Al4CoRhRu2 in R3m, nickel substitutional on ruthenium (8-fold site), 1-in-8 replacement / DFT (r2SCAN) / a 4.156 angstrom / c lattice constant 20.37 angstrom / mean distance between the dopant and its 8 nearest neighbours 2.570 angstrom / ΔV_atom/V_atom -0.739 %
ordered Sn0.6Ge0.4 in R3m / hybrid DFT (HSE06) / calculated band gap Eg 0.00 eV
stannite-type SnCdCu2Te4 / DFT (PBEsol) / calculated maximum bandgap in the neighbourhood of the Fermi energy 0.357 eV / calculated electronic gap between occupied and empty levels 0.000 eV
Cu3YSe3 in R-3, magnesium substitutional on copper, 1-in-12 replacement / PET-OMat-S (machine-learned potential) / substitution energy E_sub -0.79 eV
InZn2Ca2 in P4/mbm, tin substitutional on indium, 1-in-6 replacement / DFT-LDA / electronic DOS in a window of about ±0.4 eV centered on the Fermi energy 0.603 states/eV per atom
NbTa2TiC4 in R3m, neutral niobium-on-tantalum antisite defect (site 1 of 2), 32-atom supercell / DFT (PBEsol) / electronic DOS in a window of about ±0.4 eV centered on the Fermi energy 0.321 states/eV per atom
HgGeS in P3m1 / PET-OMat-S (machine-learned potential) (remark: without LO-TO splitting) / highest Γ-point phonon frequency 362 1/cm
benitoite-type BaSi4O9, iridium substitutional on silicon (4-fold site), 1-in-8 replacement / hybrid DFT (HSE06) / substitution energy E_sub 8.82 eV
LuY4P5 in I4/m / DFT (r2SCAN) / atomic volume 22.6 Å³ per atom
Al3Ru4Ge3 in Cmmm / DFT (PBEsol) / electronic DOS in a window of about ±0.4 eV centered on the Fermi energy 0.548 states/eV per atom / mixing enthalpy with respect to I4/mmm Ru2Al3 and I4/mmm Ru2Ge3 -40.64 meV atom⁻¹
Nb2WSi2 in P4/mbm, (100) surface, 6.6 Å film / r²SCAN+SOC / ionization potential 4.39 eV
AuLaO in R-3m, (11-20) face, film 10.1 angstroms in thickness / DFT-LDA / E_vac − E_CBM 3.17 eV